Computed values

Task: estimate the DFT-PBEsol result for Ti2SiGe [C2/m, No. 12].
Answer: D(E) averaged from about 0.4 eV below to about 0.4 eV above EF 0.632 states/eV per atom

Task: estimate the DFT-PBEsol result for Ag5Pb2O6 [P-31m, No. 162].
Answer: D(E) averaged from about 0.4 eV below to about 0.4 eV above EF 0.110 states/eV per atom

Q: What does PBE+D3(BJ) give for LiTi3Se6 [P-3m1, No. 164]?
A: The D(E) averaged from about 0.4 eV below to about 0.4 eV above EF is 0.414 states/eV per atom.

Task: estimate the DFT (r2SCAN) result for zinc-blende gallium bismide.
Answer: D(E) averaged from about 0.4 eV below to about 0.4 eV above EF 0.071 states/eV per atom

Q: What does DFT-PBE give for CoCu [P-6m2, No. 187]?
A: The D(E) averaged from about 0.4 eV below to about 0.4 eV above EF is 0.876 states/eV per atom, the degree of spin polarisation around EF is -63.34 % and the highest spin moment of any atom is 1.598 μB.

Q: What does DFT-PBEsol give for a neutral Nb self-interstitial in NbSiC2 [P63mc, No. 186] (supercell of 32 atoms)?
A: The D(E) averaged from about 0.4 eV below to about 0.4 eV above EF is 0.313 states/eV per atom.

Task: estimate the MS2 result for Ti4GeSi7 [C2].
Answer: D(E) averaged from about 0.4 eV below to about 0.4 eV above EF 0.347 states/eV per atom

Task: estimate the DFT-PBE result for InSn4 [Ccce].
Answer: D(E) averaged from about 0.4 eV below to about 0.4 eV above EF 0.546 states/eV per atom

Task: estimate the DFT-PBE result for a neutral O interstitial in TaSi4C5 [P3m1, No. 156] (supercell of 40 atoms) (remark: doubtful).
Answer: D(E) averaged from about 0.4 eV below to about 0.4 eV above EF 0.143 states/eV per atom

Task: estimate the rVV10 result for orthorhombic palladium diselenide.
Answer: D(E) averaged from about 0.4 eV below to about 0.4 eV above EF 0.589 states/eV per atom

Task: estimate the DFT-PBEsol result for CuCo2S4 [Fd-3m].
Answer: D(E) averaged from about 0.4 eV below to about 0.4 eV above EF 0.490 states/eV per atom

Task: estimate the DFT (r2SCAN) result for Al-site Pb in TiCo4Al [F-43m, No. 216] (1 in every 4 substituted).
Answer: D(E) averaged from about 0.4 eV below to about 0.4 eV above EF 0.981 states/eV per atom, degree of spin polarisation around EF -42.25 % and highest spin moment of any atom 1.488 μB

Q: What does DFT (r2SCAN) give for a neutral Al vacancy defect in MgLa6Al [P4/mmm, No. 123] (supercell of 32 atoms)?
A: The D(E) averaged from about 0.4 eV below to about 0.4 eV above EF is 1.325 states/eV per atom.

Task: estimate the rev-vdW-DF2 result for a neutral Ge self-interstitial in Ba5Ge3 [P4/ncc, No. 130] (supercell of 32 atoms).
Answer: D(E) averaged from about 0.4 eV below to about 0.4 eV above EF 0.622 states/eV per atom

Q: What does DFT-PBE give for a neutral Mg-on-Hf antisite in CaMgHf2P4 [P4/mmm] (64-atom cell)?
A: The D(E) averaged from about 0.4 eV below to about 0.4 eV above EF is 0.293 states/eV per atom.

Task: estimate the DFT (r2SCAN) result for Cu-site Fe in theta-CuGa2 (1 in every 8 substituted).
Answer: D(E) averaged from about 0.4 eV below to about 0.4 eV above EF 0.275 states/eV per atom

Task: estimate the WC result for Zr3C2N [Immm].
Answer: D(E) averaged from about 0.4 eV below to about 0.4 eV above EF 0.214 states/eV per atom

Task: estimate the DFT-PBE result for TiNbC2 [P4/mmm].
Answer: D(E) averaged from about 0.4 eV below to about 0.4 eV above EF 0.301 states/eV per atom

Q: What does PBE+D3(BJ) give for GaAlNAs [Pmm2]?
A: The D(E) averaged from about 0.4 eV below to about 0.4 eV above EF is 0.153 states/eV per atom.

Q: What does DFT (LDA) give for W-site Sb in TaWS4 [P-6m2, No. 187] (1 in every 4 substituted)?
A: The D(E) averaged from about 0.4 eV below to about 0.4 eV above EF is 0.444 states/eV per atom.

Q: What does PBE+D3(BJ) give for a neutral Sb vacancy in In2GaAs2Sb [P-3m1] (under -0.8% of biaxial strain in the (0001) plane (on the ordered crystal's own axes), 24-atom cell)?
A: The D(E) averaged from about 0.4 eV below to about 0.4 eV above EF is 0.442 states/eV per atom.

Task: estimate the DFT-PBEsol result for Mn6FeCu [Pm-3, No. 200] (remark: doubtful).
Answer: D(E) averaged from about 0.4 eV below to about 0.4 eV above EF 1.491 states/eV per atom

Q: What does DFT (r2SCAN) give for Al substituting for Ge (next to 4 Ge) in Ge3Sn [P-4m2] (16.7% Al)?
A: The D(E) averaged from about 0.4 eV below to about 0.4 eV above EF is 0.329 states/eV per atom.

Q: What does DFT-PBE give for TiNiSi2 [P4/mmm, No. 123]?
A: The D(E) averaged from about 0.4 eV below to about 0.4 eV above EF is 0.509 states/eV per atom.

Task: estimate the DFT-PBE result for LiCu3 [I4/mmm, No. 139].
Answer: D(E) averaged from about 0.4 eV below to about 0.4 eV above EF 0.323 states/eV per atom

Q: What does DFT-PBE give for CaZn3Pd2 [Cmmm]?
A: The D(E) averaged from about 0.4 eV below to about 0.4 eV above EF is 0.399 states/eV per atom and the energy relative to the composition-weighted average of CaPd5 and CaZn5 in their P6/mmm forms is -258.3 meV atom⁻¹.

Q: What does PW91 give for ScNi2Si2 [I4/mmm, No. 139]?
A: The D(E) averaged from about 0.4 eV below to about 0.4 eV above EF is 0.642 states/eV per atom.

Q: What does DFT (r2SCAN) give for Fe2PtNi [Cmmm, No. 65]?
A: The D(E) averaged from about 0.4 eV below to about 0.4 eV above EF is 0.625 states/eV per atom, the degree of spin polarisation around EF is -56.82 % and the highest spin moment of any atom is 3.109 μB.

Q: What does DFT (r2SCAN) give for a neutral O interstitial in Al4Hf3C6 [R-3m] (52-atom cell)?
A: The D(E) averaged from about 0.4 eV below to about 0.4 eV above EF is 0.122 states/eV per atom.

Task: estimate the DFT-PBE result for In-site Ga in AlIn [R-3m, No. 166] (1 in every 16 substituted) (remark: doubtful: the k-mesh, or the interpolation on it, may be too coarse).
Answer: D(E) averaged from about 0.4 eV below to about 0.4 eV above EF 0.342 states/eV per atom

Task: estimate the DFT-PBE result for Os-site Mn in RuB2-type osmium diboride (1 in every 8 substituted).
Answer: D(E) averaged from about 0.4 eV below to about 0.4 eV above EF 0.232 states/eV per atom

Q: What does DFT-PBEsol give for HfWCGe [R3m, No. 160]?
A: The D(E) averaged from about 0.4 eV below to about 0.4 eV above EF is 0.407 states/eV per atom.